{"formula": "gaseous NO3", "case": "name: the neutral radical of the nitrato ligand", "xc": "ωB97M-V//ωB97X-D3(BJ)", "O 2p character of the excess-electron orbital in the relaxed anion [%]": 100, "RMS radius of the excess-electron orbital in the relaxed anion [Å]": 1.5}
{"formula": "InGaZnO4 (amorphous)", "case": "O atom (bonded to 1 In, 2 Ga and 1 Zn; 2.44 Å from the defect) at interstitial H (charge -1; as a hydroxyl; nearest metals Ga at 2.3 Å, Ga at 2.4 Å, Zn at 2.4 Å, In at 2.6 Å and Zn at 2.7 Å)", "xc": "HSE06 on r2SCAN geometries", "remark": "such values missed their lab check; a learned potential made the glass; it may ionize in a larger cell; metals trap two of the electrons, and in HSE06 such forms are almost never as stable as charge +1; includes a lasting rearrangement of the glass", "C_Q(¹⁷O) [MHz]": -1.86}
{"formula": "clean Cu(100)", "case": "ordered monolayer of the phosphonic acid C4H11O3P (R-PO(OH)2 → RPO3* + H2, R = butyl), 3.94 molecules/nm², 1 per cell", "xc": "BEEF-vdW on rev-vdW-DF2 geometries", "remark": "not checked against measurements", "average reaction energy per adsorbate (uncoated surface and gas as reference, negative = favourable) [eV]": -1.09, "work function of the bare surface [eV]": 4.73}
{"formula": "aqueous reaction H3PO4 + H6O5Si3 (SMILES O[Si]1(O)O[SiH2]O[SiH2]O1) → Si(OH)2(OP(O)(OH)2)(OSiH2OSiH2OH)", "case": "1 M undissociated species in pure water, implicit solvent only", "xc": "r2SCAN-D4/SMD//B3LYP-D4", "remark": "checked against only a few measurements", "free energy of reaction ΔGr (T = 25 °C) [kJ mol⁻¹]": 8.9}
{"formula": "α′-Ag3In", "sg": "#221", "xc": "r2SCAN + spin-orbit coupling", "remark": "not checked against measurements", "total Fermi surface area, summed over both spins [Å⁻²]": 33.3, "vF (Fermi-surface average) [×10⁵ m/s]": 13.7, "DOS at EF [states/(eV atom)]": 0.290}
{"formula": "β-Si3N4(10-10) slab capped with 4.5 NH2/nm² and 4.5 NH/nm²", "case": "etch step (*N)3Si(NH2) + HF(g) + H2O(g) → (*N)3SiF + H2O(g) + NH3(g) (HF replacing NH2, with H2O as the proton's relay), 1.32 nm² surface cell", "xc": "HSE06-D3(BJ)//r2SCAN+rVV10", "computed energy gap Eg of the thin slab with its surface states prior to the reaction [eV]": 4.67, "highest occupied level of the slab relative to the vacuum level before reaction [eV]": -5.52, "E_LUMO − E_vac of the slab before reaction [eV]": -0.85, "computed electronic band gap of the thin slab model at the end of the step, including surface states, with any evolved gas removed [eV]": 4.80, "slab HOMO energy vs. vacuum after reaction, with any gas-phase product removed [eV]": -5.65, "E_LUMO of the reacted slab (E_vac = 0, any gas product removed) [eV]": -0.85}
{"formula": "reaction SiOBr(g) + e⁻ → SiO⁺(g) + Br(g) + 2e⁻", "xc": "B2GP-PLYP-D3(BJ)//ωB97X-D3(BJ)", "remark": "not checked against measurements", "reaction threshold energy from thermochemistry at 0 K [eV]": 12.83}
{"formula": "otherwise saturated H/Si(110) surface", "case": "reaction SiH2CH3* + H* → SiH2* + CH4(g) (elimination from an adsorbed fragment; the group's CH3 leaves with the other site's H) at two bonded surface atoms (Si-SiH2CH3 and Si-H), 1.25 nm² supercell", "xc": "r2SCAN+rVV10", "remark": "its k-points omit Γ, so the gap may be too wide", "highest occupied level of the slab relative to the vacuum level before the reaction [eV]": -5.13, "vacuum-referenced LUMO level of the slab prior to the reaction [eV]": -3.07}
{"formula": "cubic ScIr3B", "sg": "#221", "case": "structure optimized with r2SCAN", "xc": "PBEsol", "Sharvin conductance per unit area through the (001) plane [×10¹⁵ S/m²]": 0.561, "Sharvin conductance per unit area through the (110) plane [×10¹⁵ S/m²]": 0.526, "Sharvin conductance per unit area through the (111) plane [×10¹⁵ S/m²]": 0.540}
{"formula": "the gas-phase dissociative ionization e⁻ + GeH(NMe2)2 → GeH(NMe2)⁺ + NMe2 + 2 e⁻", "xc": "ωB97M-V//ωB97X-D3(BJ)", "remark": "not checked against measurements", "reaction threshold energy from thermochemistry at 0 K [eV]": 9.53}
{"formula": "PO adsorbed on Si-terminated Mo3Si(110)", "xc": "rev-vdW-DF2", "shortest O–Mo bond length between adsorbate and surface [Å]": 2.00, "shortest P–Si bond length between adsorbate and surface [Å]": 2.26, "shortest P–Mo bond length between adsorbate and surface [Å]": 2.53, "internal O-P bond length of the adsorbate [Å]": 1.66}
{"formula": "the aqueous cleavage of the Al-Sb bond of Al(OH)2(H2O)-SbH2 (a cluster model of AlSb) by HF", "case": "3 further explicit waters, etchant at 1 mol/L, a path on which the metal first binds the new group", "xc": "PBE0-D3(BJ)/SMD//B3LYP-D4", "remark": "this method missed its lab check; includes the metal's uptake of water; the metal may hold too few waters", "ΔG of the reactant complex vs. separated reactants (25 °C) [kJ mol⁻¹]": -20.8, "free energy of TS1 (Al–F formation with H transfer) relative to the isolated reactants at 25 °C [kJ mol⁻¹]": 21.1, "free-energy difference at 25 °C (first intermediate, with the bond intact and a non-water entering group attached to the metal, minus separated reactants) [kJ mol⁻¹]": -49.4, "ΔG‡(TS2) with respect to the separated reactants for Al–Sb bond scission at 25 °C [kJ mol⁻¹]": -17.7, "Gibbs energy of the second intermediate relative to the separated reactants (with the bond broken and a new group other than water on the metal, 25 °C) [kJ/mol]": -34.9, "Gibbs energy ΔG of transition state 3 (hydrogen transfer step) with respect to infinitely separated reactants at 25 °C [kJ mol⁻¹]": -30.2}
{"formula": "water-solvated [TiO(CHO2)(OH)(H2O)3] complex", "case": "distorted octahedral, singlet, ligand bound by 1 carboxyl O; ligand, in any protonation state: formate", "xc": "ωB97M-V/SMD//B3LYP-D4 with no outer waters", "IAO net charge q(Ti) [e]": 1.38, "IAO-derived net charge of bound CHO2 [e]": -0.59, "average net charge per water ligand from IAO population analysis [e]": 0.12, "IAO charge on the oxo ligand [e]": -0.69, "IAO partial charge of the OH ligand [e]": -0.45, "IAO charge on the most positive H [e]": 0.442}
{"formula": "the aqueous half-reaction [Cu(C3H3NS)(H2O)5]²⁺ + e⁻ ⇌ [Cu(C3H3NS)(H2O)3]⁺ + 2 H2O", "case": "ligand, in any protonation state: thiazole", "xc": "LC-ωPBE-D3(BJ)/SMD//B3LYP-D4 with no outer waters and a literature proton hydration energy", "remark": "the same calculation in ωB97M-V/SMD missed its lab check; the method's mean absolute error on like measurements is 0.44 V", "E°_red (vs. SHE) [V]": 0.80}
{"formula": "pristine α-Al2O3(0001)", "case": "ordered monolayer of the phosphonic acid C12H27O3P (R-PO(OH)2 → RPO3H* + H*, R = dodecyl, H* on a surface anion), 5.11 molecules/nm², 1 per cell", "xc": "rev-vdW-DF2", "remark": "not checked against measurements; protons moved, so the layer isn't quite the equation's product; includes a rearrangement of the surface", "average reaction energy per adsorbate (uncoated surface and gas as reference, negative = favourable) [eV]": -4.26, "energy change per unit area on reaction of the gas with the uncoated surface (negative if energy is released) [eV/nm²]": -21.8}
{"formula": "gaseous RuF2(CO)4", "case": "name: tetracarbonyldifluororuthenium", "xc": "ωB97M-V//ωB97X-D3(BJ)", "cation energy change on optimisation from the neutral molecule's geometry [eV]": -0.66, "change in anion energy upon optimization from the neutral structure to loosely bound fragments [eV]": -0.91}
{"formula": "the gas-phase dissociation RhCp(thf)⁺ → Rh(thf) + Cp⁺", "case": "thf: tetrahydrofuran", "xc": "ωB97M-V//ωB97X-D3(BJ)", "remark": "not checked against measurements; a ground state's spin is unsure", "0 K dissociation energy [eV]": 6.16}
{"formula": "hexagonal BaSn3", "sg": "#194", "case": "structure optimized with r2SCAN", "xc": "r2SCAN + spin-orbit coupling + Boltzmann transport with a constant mean free path", "remark": "not checked against measurements", "Δρ⊥/ρ0 (orbital, averaged over three axes, Bλ = 100 T·nm) [%]": 2.2, "Δρ⊥/ρ0 (orbital, averaged over three axes, Bλ = 1000 T·nm) [%]": 54, "orbital magnetoresistance with field parallel to current (average of three axes, B times mean free path = 100 T nm) [%]": 1.2, "orbital magnetoresistance with field parallel to current (average of three axes, B times mean free path = 1000 T nm) [%]": 23}
{"formula": "clean Ru(0001)", "case": "surface Ru atom (bonded to 9 Ru, and to Mo of the adsorbate; 0.1 Å above the adsorbate-free surface's top heavy atom) beside the adsorbed product of the step MoO2Cl2 → MoOCl2* + O*, θ = 0.99 nm⁻²", "xc": "r2SCAN ΔSCF on r2SCAN+rVV10 geometries", "remark": "its lab check passed, but had no case like this; the product may have lower forms", "BE(Ru 3d5/2) relative to the Fermi edge with single-line experimental calibration [eV]": 279.88, "Ru 3d5/2 core-level shift with respect to the substrate line [eV]": -0.11, "Ru 3d5/2 CLS in the initial-state approximation, relative to the substrate peak [eV]": -0.21, "final-state (screening) contribution to the Ru 3d5/2 binding energy shift from the substrate line [eV]": 0.10}
{"formula": "dissociation of gas-phase VOCl3⁺ into VOCl2⁺ and Cl", "xc": "ωB97M-V//ωB97X-D3(BJ)", "remark": "not checked against measurements", "0 K dissociation energy [eV]": 1.59}
{"formula": "Pca2_1 ZrO2:La with 6.25% La on the cation sublattice and 1.56% compensating plus 1.56% uncompensated V_O on the O sublattice", "case": "fully relaxed, single Zr30La2O62 SQS", "xc": "HSE06", "remark": "not checked against measurements", "computed energy gap (counting any defect levels) [eV]": 1.19}
{"formula": "self-trapped holes (a peroxide at charge +2) in amorphous In-Zn oxide (In:Zn = 5:1)", "case": "on atoms within a few Å of an O site at the top of the valence band, originally bonded to Zn at 1.97 Å, Zn at 1.99 Å, In at 2.11 Å, In at 2.28 Å, Fermi level at the conduction band minimum, against the perfect film", "xc": "HISS", "remark": "a learned potential made the glass; not checked against measurements, and a related check on crystals missed; one site in one model", "E^f (q = +2) [eV]": 2.65}
{"formula": "reaction AlCpCl* → AlCl* + (Cp)* on Al/Ir-terminated IrAl(110)", "xc": "RPBE//rev-vdW-DF2", "intrinsic activation energy of the surface step, from the adsorbed reactant [eV]": 0.36}
{"formula": "neutral Mo atom interacting with a neutral Hg atom in vacuum", "case": "lowest-energy state found, zero impact parameter, as a function of c.m. collision energy", "xc": "scalar-relativistic ωB97M-V", "remark": "not checked against measurements", "classical turning point at 1000 eV [Å]": 0.738, "classical turning point at 3000 eV [Å]": 0.539}
{"formula": "substrate-free 1L h-BN with one adsorbed Ti atom", "xc": "HSE06", "remark": "the electrons may not be bound; the conduction band edge is a weakly bound state; such values missed their lab check", "acceptor level (0/-) below Ec [eV]": -0.23}
{"formula": "m-phase ZrO2 (P21/c) containing barium at 3.12% and niobium at 6.25% of all cations", "case": "fully relaxed, single Zr29Nb2BaO64 SQS", "xc": "r2SCAN+rVV10", "remark": "not checked against measurements", "VRH bulk modulus [GPa]": 160, "arithmetic mean of the Voigt and Reuss shear moduli [GPa]": 89}
{"formula": "product complex of the gas-phase reaction Hf(CH3)2Cp2 + SiCl(OSiH3)3 → Hf(CH3)Cp2Cl + Si(CH3)(OSiH3)3", "case": "singlet; second reactant: a molecular model of a chloride; surface modeled: silica", "xc": "ωB97X-D3(BJ)", "ΔS with respect to the free reactants at 298 K and 1 bar [J/(mol K)]": -217.8, "sum of Hirshfeld atomic charges Σq over the fragment from reactant 1 [e]": 0.22}
{"formula": "an O vacancy with added H near the interface of amorphous Al2O3 on amorphous InGaZn4O7", "case": "6.4 Å into the amorphous InGaZn4O7 from interface 1", "xc": "HISS", "remark": "one site in one model; shallow levels aren't counted; the passivant doesn't stay bonded at the defect; includes a wider rearrangement of the stack", "most stable defect charge state with the Fermi energy at the amorphous InGaZn4O7 valence-band edge [e]": 3, "q at EF = E_CBM of amorphous InGaZn4O7 [e]": 1}
{"formula": "gaseous AlMe2(NH2)⁻", "case": "doublet, anion of: amidodimethylaluminium", "xc": "ωB97X-D3(BJ)", "remark": "more diffuse functions might bind the anion more; the ion is at best metastable", "r(Al-C) (center to ligand) [Å]": 1.999, "d(Al–N) [Å]": 1.848, "carbon–aluminum–carbon angle [degrees]": 115, "bond angle ∠(C–Al–N) [degrees]": 111}
{"formula": "Σ5 (310)[001] symmetric tilt grain boundary in rock-salt TiN", "xc": "LAK + Landauer transport", "remark": "the same calculation in r2SCAN missed its lab check on pure metals' clean boundaries", "RA product [fΩ m²]": 1.64, "average electron reflection coefficient [%]": 66.2, "Landauer conductance per unit cross-sectional area [×10¹⁵ S/m²]": 0.4046}
{"formula": "a free-standing (101) film of 4 cation layers cut from polar orthorhombic (Pca21) Hf0.5Zr0.5O2", "case": "polar axis c, Hf and Zr in alternate planes, bare", "xc": "one-shot HSE06 on r2SCAN+rVV10 orbitals and geometries", "remark": "this method missed its lab check; the k-mesh can miss a band edge", "ionization energy from the bulk VBM at the positive polar surface [eV]": 6.67, "bulk-based ionization potential (IP) of the negative polar face [eV]": 7.61}
{"formula": "alpha-quartz SiO2", "sg": "#154", "case": "Mg dopant on a Si site neighboring an As dopant on a Si site, charge state 0, total spin 1/2, approximate point group C1", "xc": "PBEsol on HSE06 geometries", "remark": "HSE06, which gave the structure, may spread the hole too far", "total net spin on arsenic atoms [electrons]": 0.00, "total net spin on magnesium atoms [electrons]": -0.01, "total net spin on oxygen atoms [electrons]": 1.00, "total net spin on silicon atoms [electrons]": 0.01}